Calculated properties

We ran r²SCAN on RbMn2CuP2 (I4/mmm) and found that its magnetic moment per atom is 0.00 μB per atom.

We ran GGA-PBE on MgBeSiO$_4$ (I-4, No. 82) and found that its magnetic moment per atom is 0.00 μB per atom.

We ran r²SCAN on LiNiVF6 (P42nm) and found that its magnetic moment per atom is 0.00 μB per atom.

We ran r²SCAN on Rb$_2$Ni$_5$Se$_5$ (Pmmm, No. 47) and found that its magnetic moment per atom is 0.00 μB per atom.

When Fe3Pb (Pm-3m) is calculated with r²SCAN, the magnetic moment per atom is 2.04 μB per atom.

When Cs$_2$Pd$_3$Se$_4$ (Fmmm, No. 69) is calculated with r²SCAN, the magnetic moment per atom is 0.00 μB per atom.

We ran r²SCAN on Co$_2$RhO$_6$ (P-31m, No. 162) and found that its magnetic moment per atom is 0.11 μB per atom.

We ran GGA-PBE on YAuGe (P6$_3$mc, No. 186) and found that its magnetic moment per atom is 0.00 μB per atom.

When MgNi5P3 (Cmcm) is calculated with r²SCAN, the magnetic moment per atom is 0.00 μB per atom.

When GeBrF3 (Cmc21) is calculated with rev-vdW-DF2, the magnetic moment per atom is 0.00 μB per atom.

We ran r²SCAN on orthorhombic BeAlBO4 (I212121, no. 24) and found that its magnetic moment per atom is 0.00 μB per atom.

When NiMn$_4$F$_{10}$ (P4$_2$/mnm, No. 136) is calculated with r2SCAN+U, the magnetic moment per atom is 0.00 μB per atom.

When InCrF$_3$ (P4/mmm, No. 123) is calculated with r2SCAN+U, the magnetic moment per atom is 0.00 μB per atom.

We ran r²SCAN on alphaII-oxovanadium(V) phosphate and found that its magnetic moment per atom is 0.00 μB per atom.

When Gd$_2$ReC$_2$ (Pnma, No. 62) is calculated with r²SCAN, the magnetic moment per atom is 0.00 μB per atom.

We ran r2SCAN+rVV10 on Fr2Sr2BiAs (P21/m) and found that its magnetic moment per atom is 0.00 μB per atom.